First-principles data

Within r2SCAN, hexagonal GaHf3N2 (space group P6_3/mmc) is found to have a net magnetization of 0.00 μB/atom. monoclinic ZrSi2O6 (space group C2/c) was studied in HSE06, where its E_f equals -3.12 eV per atom. Ba3Hf2O7 (space group I4/mmm) was studied in HSE06, where its mean atomic volume equals 15.8 A^3/atom. Within r2SCAN, the (001) surface of Ti6Ga2N (space group P4/mmm) is found to have an E_surf of 1.87 J/m².